Compound	Symmetry	Case	Functional	Result
BaCa2MgSi2O8	P-3	electrons	HSE06 + SOC	thermopower S with 1e+18 carriers/cm³ at 300 K -379 μV/K; thermopower S with 1e+19 carriers/cm³ at 300 K -191 μV/K; thermopower S with 1e+20 carriers/cm³ at 300 K -59 μV/K
Al2CaS4	Fddd, no. 70	-	DFT-r2SCAN	Al–S nearest-neighbor distance 2.23 angstrom; Ca–S nearest-neighbor distance 3.01 angstrom
Al2MgGeN4	I-42m, no. 121	-	DFT-r2SCAN	square root of the per-axis mean-square displacement (MSD) of Mg at 0 K 0.047 angstrom; square root of the per-axis mean-square displacement (MSD) of Al at 0 K 0.042 angstrom; square root of the per-axis mean-square displacement (MSD) of Ge at 0 K 0.032 angstrom; square root of the per-axis mean-square displacement (MSD) of N at 0 K 0.049 angstrom
GeSi3	P-4m2, no. 115	conduction-band electrons	PBEsol on HSE06 bands	transport effective mass along the a axis at 300 K 0.54 m₀; conductivity effective mass along the c axis at 300 K 0.23 m₀